Calculated properties

the Ag-In compound Ag$_{17}$In$_9$ (space group Cm) (temperature: 600) was studied in PET-MAD, by heating in classical dynamics, where its onset temperature of the first change in average crystal symmetry in MD heating runs using a universal machine-learning potential equals 244 K. Y$_3$BiTe$_2$ (yttrium bismuth telluride) (space group Immm) (temperature: 1200) was studied in PET-MAD, by heating in classical dynamics, where its onset temperature of the first change in average crystal symmetry in MD heating runs using a universal machine-learning potential equals 112 K. the Tm-Cu-Ga compound TmCuGa (space group Imm2) (temperature: 1200) was studied in PET-OMat, by heating in classical dynamics, where its onset temperature of the first change in average crystal symmetry in MD heating runs using a universal machine-learning potential equals 862 K.